crystal & symmetry & system & functional & result \\
\hline
Mo2NbSnS8 (molybdenum niobium tin sulfide) & Amm2, No. 38 & - & r2SCAN & density of states N(E) averaged over approximately EF ± 0.4 eV 0.374 states/eV per atom \\
C4H6Cl10Ge4 & P-1 & +0.5% uniaxial strain along [010] & LDA & calculated direct band gap 4.023 eV \\
intermetallic LuPd5Al4 & P4/mmm, No. 123 & - & r2SCAN+SOC & ΔHf -0.89 eV atom⁻¹ \\
Hf2B3 (hafnium boride) & Cmcm, No. 63 & - & r2SCAN+rVV10 & volume 11.0 Å3/atom \\
Cd3Hg2ZnTe6 (cadmium mercury zinc telluride) & P3m1, No. 156 & - & PBEsol & volume 33.1 Å3/atom \\
intermetallic NiAgCu6 & Pmm2, No. 25 & - & PBEsol & mass density 9.538 g/cc; nearest-neighbor distance averaged over all atoms 2.497 angstrom; cell parameter a 2.599 angstrom; lattice parameter b 8.373 angstrom; unit-cell edge length c 4.383 angstrom; ⟨d⟩ from the Ni site to its 12 NNs 2.527 angstrom \\
intermetallic Ni3HgAlGa & Pmmm, No. 47 & -1% biaxial strain in the (001) plane & PBEsol & volume 12.8 Å3/atom \\
La3FeAl2O9 (lanthanum iron aluminum oxide) & Cmmm, No. 65 & +0.8% uniaxial strain along [010] & r2SCAN & maximum site-projected spin moment 4.125 μB; energy difference ΔE with respect to the unstrained lattice 0.648 meV/atom; uniaxial tensile stress (negative in compression) 2.543 GPa \\